Q: What does PBEsol ΔSCF on r²SCAN+rVV10 geometries give for a C atom (bonded to 3 H and N; one of 3 alike) of intact adsorbed AlH3(NMe3) on Ru(0001) (clean surface) (coverage 0.99 per nm²) (remark: not checked against measurements; the hole is probably overscreened in this small cell; a charge-transfer final state, so the main line may lie higher)?
A: The core-level C 1s binding-energy shift (relative to C bonded to 3 H and N in gaseous AlH3(NMe3), after adding the adsorbate-free surface's work function) is 0.46 eV.

Q: What does HSE06 hybrid DFT give for a Ca–P defect pair (Ca_Ga–P_N) in wurtzite gallium nitride (P6_3mc) (charge 0, spin 1/2, about C3v symmetry, nucleus: Ga with 3 N at 1.91 to 1.95 Å and 1 P at 2.23 Å, 2.23 Å from the atom with the most spin, mean of 3 alike) (remark: the isotropic part lacks core polarization)?
A: The smallest-magnitude principal value of the ⁶⁹Ga hyperfine tensor is -51.4 MHz, the intermediate-magnitude principal value of the ⁶⁹Ga hyperfine tensor is -55.6 MHz and the largest-magnitude principal value of the ⁶⁹Ga hyperfine tensor is -56.2 MHz.

Task: estimate the RPBE//r²SCAN+rVV10 result for the reaction Si* + 2 BBr3(g) → [2 B in Si's place, with 2 Br adsorbed]* + SiBr4(g) at a top Si atom (originally bonded to 4 O) on amorphous SiO2 containing 1.4 free OH per nm² (1.45 nm² cell) (remark: not checked against measurements; a state may be metastable; another Si also takes a fifth neighbour, which the equation doesn't show; one patch of a glass that a learned potential made; the site is in a strained three-membered ring; the surface is metastable, as it has a lower form).
Answer: conversion reaction energy -2.23 eV

Task: estimate the r2SCAN meta-GGA result for an O atom (bonded to 2 Ga and 1 Zn; 3.77 Å from the defect) at an O vacancy holding one H (charge -1; as H on metal; the missing O was bonded to 2 Ga and 1 Zn; nearest metals Ga at 1.6 Å, Zn at 1.8 Å, Ga at 3.1 Å, Zn at 3.4 Å and Ga at 3.5 Å) in amorphous gallium-zinc oxide (2:1 Ga:Zn) (remark: such values missed their lab check; a learned potential made the glass; metals trap two of the electrons).
Answer: nuclear quadrupole coupling constant C_Q of ¹⁷O 5.35 MHz and quadrupole asymmetry parameter η 0.60

Q: What does rev-vdW-DF2 give for SiH3SiH2SiH2 adsorbed on an IrSi(011) slab (axes b < a < c), Si-terminated and precovered with 7.6 Si per nm² (1.57 nm² cell)?
A: The sum of net atomic Bader charges over the adsorbate is 0.07 e, the work function change upon adsorption, ΔΦ is -0.07 eV and the wavenumber of the stiffest harmonic adsorbate mode is 2143 1/cm.

Task: estimate the r²SCAN+rVV10//rev-vdW-DF2 result for an adlayer of NH3 on Al/Ru-terminated RuAl(110) (1.01 nm² cell) (remark: not checked against measurements; the slab's lower magnetic state isn't used).
Answer: average E_ads at 1.0 adsorbates/nm², negative for exothermic adsorption -1.17 eV, average E_ads at 2.0 adsorbates/nm², negative for exothermic adsorption -1.11 eV, average E_ads at 3.0 adsorbates/nm², negative for exothermic adsorption -1.03 eV, average E_ads at 3.9 adsorbates/nm², negative for exothermic adsorption -0.94 eV, average E_ads at 4.9 adsorbates/nm², negative for exothermic adsorption -0.85 eV and average E_ads at 5.9 adsorbates/nm², negative for exothermic adsorption -0.78 eV

Task: estimate the r²SCAN-D4/SMD//B3LYP-D4 with no outer waters result for the formation of [Ag(C3H4N2)2]⁺ from [Ag(C3H4N2)(H2O)3]⁺ and C3H4N2 in water with loss of 3 H2O (ligand, in any protonation state: pyrazole) (remark: the same calculation in ωB97M-V/SMD missed its lab check; the method's mean absolute error on like measurements is 10.1 log units).
Answer: lg K for complex formation at 25 °C 6.7

Q: What does RPBE//rev-vdW-DF2 give for the reaction Al(N(CH3)2)I* → AlI* + N(CH3)2* on Al/Cu-terminated η2-CuAl(001) (axes b < c < a) (remark: a lower path, on which other bonds change too, may exist)?
A: The reaction barrier measured from the adsorbed reactant is 1.06 eV.

Task: estimate the DD-PBE0 result for Cl on O's site in amorphous In-Zn oxide (In:Zn = 5:1) (at an O site originally bonded to In at 2.10 Å, In at 2.11 Å, In at 2.15 Å, Fermi level at the conduction band minimum, against ½Cl2 and ½O2) (remark: a learned potential made the glass; not checked against measurements; one site in one model; may include the glass's own relaxation; includes a lasting rearrangement of the glass).
Answer: defect formation energy, q = +1 0.97 eV

Q: What does ωB97X-D3(BJ) give for the reactant-side complex (gas-phase insertion, Al(CH3)2Cl + SiHCl → Al(SiHClCH3)(CH3)Cl) (singlet)?
A: The S_rel (298 K, 1 bar, separated reactants as zero) is -177.1 J/(mol K), the internuclear distance R(Al–Cl) of the additional bond between the two reactant fragments is 2.31 Å, the Mayer bond order of the additional Al–Cl bond between the two reactants is 0.60, the internuclear distance R(Cl–Si) of the additional bond between the two reactant fragments is 2.31 Å, the Mayer bond order of the additional Cl–Si bond between the two reactants is 0.69 and the Hirshfeld group charge Q of the atoms originating from the first reactant is 0.01 e.

Task: estimate the r²SCAN+rVV10//rev-vdW-DF2 result for the reaction TaBr5(g) + 4/3 (CH3)2NNH2(g) → TaN(s) + CH3NCH2(g) + 2/3 HCN(g) + 5 HBr(g) (remark: this method missed its lab check, putting depositions too far uphill).
Answer: electronic reaction energy ΔEr 3.17 eV, reaction free energy at 200 °C with each gas at 1 bar -0.39 eV, reaction free energy at 300 °C with each gas at 1 bar -0.99 eV and reaction free energy at 400 °C with each gas at 1 bar -1.58 eV

Task: estimate the ωB97M-V with measured sublimation enthalpies result for the reaction Ir(C2H4)2(acac)(g) + 9/2 CH3OH(g) → Ir(s) + Hacac(g) + 9/2 HCHO(g) + 4 CH4(g) (Hacac: acetylacetone (enol), acac: acetylacetonate) (remark: this method missed its lab check).
Answer: ΔH_rxn(298 K) -0.34 eV